{"compound": "Fe3Ni", "space_group": "Fm-3m", "system": "(110) surface, 4.0 Å film", "method": "MEAM (force field)", "surface energy [J/m2]": 2.20}
{"compound": "half-Heusler MgNiBi", "system": "(110) facet, 11.1-Å-thick slab", "method": "PET-OMat-S (machine-learned potential)", "surface energy [J/m2]": 0.79}
{"compound": "Zr2CN", "space_group": "R-3m", "system": "(11-20) facet, 6.5-Å-thick slab", "method": "PBEsol", "surface energy [J/m2]": 3.20}
{"compound": "B2 AgCd", "system": "(110) facet, 11.7-Å-thick slab", "method": "WC", "remark": "doubtful: it includes the strain energy of another functional's geometry", "surface energy [J/m2]": 0.91}